Calculated properties

Compound; System; Method; Remark; Result
appearance of Cl⁺ from gaseous RuCl2(CO) under electron impact (co-products: RuCl(CO) + 2 e⁻); -; PBE0-D3(BJ)//ωB97X-D3(BJ); "not checked against measurements; a ground state's spin is unsure"; thermochemical reaction threshold ΔE(0 K) 16.41 eV
exchange reaction HfCl4(g) + SiH2Cl2(g) → HfHCl3(g) + SiHCl3(g); -; PW6B95-D3(BJ)//ωB97X-D3(BJ); "not checked against measurements; a lower saddle may exist"; ΔH_TS (298 K, singlet, step 1 of 2, vs. separated reactants) 86.3 kJ mol⁻¹
H2O on Ru(10-11); -; rev-vdW-DF2; this method missed its lab check; adsorbate binding energy (negative = attractive) -0.65 eV
polar Pca2₁ phase of ZrO2 with 12.5 cat.% Gd and F on 6.25% of anion sites; stress-free, one quasi-random Zr28Gd4O60F4 cell, single domain, axis 1 the long one and 3 along the polarization as counted from fluorite; r2SCAN; not checked against measurements; "piezoelectric strain constant d33 -1.8 pm/V; piezoelectric strain constant d31 -3.4 pm/V; piezoelectric strain constant d32 -2.2 pm/V; piezoelectric strain constant d15 -3.2 pm/V; piezoelectric strain constant d24 8.6 pm/V; clamped-film piezoelectric coefficient d33,f along c -3.55 pm/V"
the gas-phase dissociative ionization e⁻ + ZrMeCl3 → ZrCl3⁺ + CH3 + 2 e⁻; -; B2GP-PLYP-D3(BJ)//ωB97X-D3(BJ); not checked against measurements; thermochemical reaction threshold ΔE(0 K) 10.82 eV
(2×1) Si(001) with H termination everywhere else; band of the scissor of BH2 bonded to two Si (one mode per cell) at the reacting site after the step B2H6(g) → BH3* + BH3(g) (at the two atoms of one dimer (bare Si and bare Si)), 2.4 nm² cell; PBEsol; "not checked against measurements; the product may have lower forms; rough, from few k-points"; I_IR per cell (in-plane, x + y) 2.5 km/mol
initially bare TiN(100), then modified (added F: 11.2 per nm²); recoil ejection of F from the surface, kick along the outward normal to the F atom, which has 1 F-Ti bond to the surface and is outermost, 0.71 nm² cell at 0 K, one trajectory after a recoil of 6.43 eV; r2SCAN molecular dynamics; -; "highest force resisting the escape of F from the surface 4.24 eV/Å; height gained by the fluorine atom at the force maximum 0.45 angstrom; polar ejection angle θ as the F clears the surface 0 deg; kinetic energy of the outgoing fluorine atom transverse to the surface normal as it comes free 0.00 eV; total kinetic energy of the slab atoms at the moment the F comes clear 0.13 eV; greatest atomic displacement in the substrate at the instant the recoiling F escapes 0.23 angstrom"
clean cobalt (0001) surface; "reaction Zr(NMe2)4 → C8H23N4Zr* + H* (by C-H scission; Zr(NMe2)4 = tetrakis(dimethylamido)zirconium), 0.84 nm² cell, gas at 10 Pa"; transition-state theory on r2SCAN+rVV10; "this method missed its lab check on sticking probabilities; crowded by its periodic images; with estimated vibrations"; "activation energy of the reaction from the adsorbed state, from the local Arrhenius slope at 250 °C 0.51 eV; log10 of the pre-exponential factor for the reaction from the adsorbed state in s⁻¹ at 250 °C 13.2; log10(k/s⁻¹) from the adsorbed state at 250 °C 8.3; log10 k_r (reverse reaction, k_r in s⁻¹) at 250 °C 4.7; log10 of the reaction probability at 250 °C 0.0"